DFT results

InAlPSb (Pmmm) by GGA-PBEsol (remark: doubtful) -> mean Fermi velocity 8.494 10⁵ m/s
YGa3 (Pm-3m), -3% biaxial strain in the (001) plane, other dimensions held by LDA (remark: doubtful) -> mean Fermi velocity 7.132 10⁵ m/s
orthorhombic Cu1 V2 (Fmmm, no. 69), +2.4% biaxial (001) strain at constant perpendicular cell length by r²SCAN -> mean Fermi velocity 3.408 10⁵ m/s, energy relative to the unstrained cell 16.13 meV/atom, mean in-plane stress, positive in tension 8.560 GPa
L12 Pt3Ag (Pm-3m), +0.75% uniaxial strain along [111] by r²SCAN -> mean Fermi velocity 4.319 10⁵ m/s, energy relative to the unstrained cell 0.583 meV/atom, uniaxial stress, positive in tension 1.588 GPa
cubic Cu3 Pt1 (Pm-3m, no. 221), under uniaxial strain of -1.5% in the [110] direction by GGA-PBEsol (remark: doubtful) -> mean Fermi velocity 5.098 10⁵ m/s
tetragonal Ca1 In2 Sb1 (P4/mmm, no. 123), P = 4.5 GPa by GGA-PBEsol (remark: doubtful) -> mean Fermi velocity 7.752 10⁵ m/s
cubic Au1 Sb1 Sn1 (F-43m, no. 216) by AM05 -> mean Fermi velocity 6.777 10⁵ m/s
hexagonal As1 Pd1 Sr1 (P-6m2, no. 187) by HSE -> mean Fermi velocity 7.884 10⁵ m/s
cubic Mo1 Pt3 (Pm-3m, no. 221), +1.5% biaxial (001) strain at constant perpendicular cell length by LDA (remark: doubtful) -> mean Fermi velocity 2.661 10⁵ m/s
rhombohedral Co1 Ge1 Sr2 (R3m, no. 160), under uniaxial strain of +2% in the [0001] direction by SG4 (remark: doubtful) -> mean Fermi velocity 2.649 10⁵ m/s
orthorhombic C2 Pb1 Si1 (Pmm2, no. 25), in the SnSiC2 lattice by r2SCAN+rVV10 (remark: doubtful) -> mean Fermi velocity 7.492 10⁵ m/s
Zr2SnB (R-3m) by PBEsol+SOC (remark: doubtful) -> mean Fermi velocity 5.609 10⁵ m/s